[r²SCAN] orthorhombic Ag2CdGeS2Se2 [Fmm2, orthorhombic]: electron effective mass = 0.10 electron masses
[DFT-LDA] Mg4CdS4Te [I4/m]: electron effective mass = 0.31 electron masses
[GGA-PBEsol] orthorhombic CsCuSe2Zn [Cmme, orthorhombic]: electron effective mass = 0.38 electron masses
[r²SCAN+D3(BJ)] triclinic C10H20MgO12 [P-1, triclinic], at p = 1.5 GPa: electron effective mass = 1.98 electron masses
[r²SCAN+rVV10] orthorhombic Na2NbO6Ta [Imm2, orthorhombic]: electron effective mass = 0.47 electron masses
[GGA-PBEsol] β-berlinite (aluminium phosphate), (0001) plane strained biaxially by +1%: electron effective mass = 0.54 electron masses
[r²SCAN+rVV10] rhombohedral I2La2Pb [R-3m, rhombohedral], (001) plane strained biaxially by -1% (remark: doubtful): electron effective mass = 0.33 electron masses
[HSEsol] trigonal indium selenoiodide (InSeI) [P3m1, trigonal], with the lattice vectors of InSeBr: electron effective mass = 0.34 electron masses
[HSE] tetragonal MnSe4SiTl2 [I-42m, tetragonal]: electron effective mass = 0.31 electron masses
[r²SCAN] MgAs4O8 [P-1]: electron effective mass = 0.96 electron masses
[GFN1-xTB (tight binding)] trigonal silicon carbide (SiC) [P3m1, trigonal], under +1.5% shear between [11-20] and [0001] (remark: doubtful): electron effective mass = 0.60 electron masses; vs measured: unstrained SiC (alpha, wurtzite, P63mc): electron mass 0.6 m_e (300 K)
[OFR2] orthorhombic C3H3BrO2 [Cmc21, orthorhombic], at p = 2 GPa: electron effective mass = 3.37 electron masses